First-principles data

TaNbMo3Mn (space group R3m), on the lattice of TaNbV3Mn by PBE => mean density of states in a window of roughly ±0.2 eV centred on E_F 1.268 states/eV per atom
IrPt2NiSi2 (space group R-3m) by LDA => mean density of states in a window of roughly ±0.2 eV centred on E_F 0.606 states/eV per atom